Computed values

crystal & case & method & remark & Hf 4f7/2 BE (vs. E$_{vac}$ of the adsorbate-free surface, one-point calibration to experiment) [eV] \\
\hline
HfO$_{2}$($\bar{1}$11) (monoclinic, hydroxylated, 2.3 terminal OH nm⁻² + 2.3 bridging OH nm⁻²) & surface Hf atom (bonded to 7 O; 1.8 Å below the adsorbate-free surface's top heavy atom) beside reacted BuPO3H2 (split into C4H10O3P (on Hf) and H (on O)), coverage 0.76 × 10¹⁴ cm⁻² & PBEsol ΔSCF on r2SCAN+rVV10 geometries & its lab check passed, but had no case like this; its calibration, in a metal, may not carry over; other products may be lower; less sure for a transition metal in a compound & 21.10 \\